* rhombohedral Li4SeBr2 (space group R3m): DFT (r2SCAN) high-frequency dielectric constant 3.17
* monoclinic Na2SO4·H2O (space group P21): DFT (r2SCAN) volume 13 A^3/atom
* rhombohedral Au3PdMgLi3 (space group R-3m): DFT (r2SCAN) formation energy from the elements -0.5 eV/atom
* KAuPo (space group I-4m2): r2SCAN+rVV10 volume 33 A^3/atom
* chalcopyrite GaAlAs2 (space group I-42d): hybrid DFT (HSE06) computed band gap Eg 2.0 eV
* Na2Au6In5 (space group Pm-3): DFT (r2SCAN) net magnetic moment μ 0.0 μB per atom
* BaBO2(OH) (space group P21/c): DFT (r2SCAN) (remark: without LO-TO splitting) ω_max(Γ) 3000 cm⁻¹
* tetragonal PdNiCaP2 (space group I-4m2): DFT (r2SCAN) room-temperature resistivity 20 μΩ-cm
* trigonal bismuth telluroiodide (space group P-3m1): HSE06 with spin-orbit coupling Eg (HSE06+SOC) 0.06 eV, signed inversion gap at the HSE06 level (positive if normal, negative if inverted) 0.06 eV, HSE06 topologically non-trivial gap 0.00 eV
* rhombohedral Al2YLaO6 (space group R32): DFT (r2SCAN) computed band gap Eg 5.1 eV
* tetragonal Zn2CuNbZr2 (space group P4/mmm): isotropic Eliashberg theory in PBEsol superconducting critical temperature Tc from the isotropic Eliashberg equations 2.5 K
* ilmenite NaBiO3 (space group R-3): r2SCAN with independent particles and r2SCAN's gap, at long wavelengths long-wavelength birefringence in the independent-particle approximation 0.108, long-wavelength refractive index (IPA) 2.12
* trigonal Bi2AuRh (space group P-3m1): DFT (r2SCAN) theoretical density 12.71 g/cm3, energy relative to competing phases 54 meV/atom, E_coh 3.47 eV/atom, total density of states (TDOS) at EF 0.57 per eV per atom
* hexagonal Tl3Ba (space group P63/mmc): DFT (r2SCAN) r2SCAN electron-phonon resistivity at 300 K in the lowest-resistivity direction 37.24 μΩ-cm, resistivity anisotropy ρ_max/ρ_min (r2SCAN) 2.52, phonon-limited electrical resistivity at 77 K from the Ziman formula 15.07 μΩ-cm, phonon-limited (1/ρ)(dρ/dT) at T = 300 K from r2SCAN 0.34 % per K, r2SCAN Drude scattering time τ at 300 K 5.2 fs, unscreened plasma frequency ωp from the r²SCAN functional 3.90 eV
* hexagonal Na2KRbTe4 (space group P-6m2): hybrid DFT (HSE06) computed minimum vertical gap between the valence and conduction bands 0.82 eV
* CrSeBr (space group I41md): r2SCAN+rVV10 highest hole effective mass in any crystal direction 3.94 m₀, splitting between the top two valence bands at the VBM 0.02 eV, minimum CB to CB+1 separation ΔE_min around the CBM 0.00 eV, smallest energy separation to the next band among states near the valence band maximum 0.00 eV